Simulation summary

additional antimony atom in the amorphous Si3N4 matrix, charge 0, mean over cells; HSE06 on r2SCAN geometries (remark: not checked against measurements; a learned potential made the glass; a saddle is unconfirmed; the guest binds to a flaw of the glass in some cells; a lower path may be missing); barrier to migrate 10 Å from its lowest site 5.50 eV
extra K atom in organosilicate glass (SiCOH) with one methyl group to each Si, charge +1, mean over cells; PBEsol on r2SCAN geometries (remark: not checked against measurements; the glass is a bond-switching model); barrier to migrate 10 Å from its lowest site 0.55 eV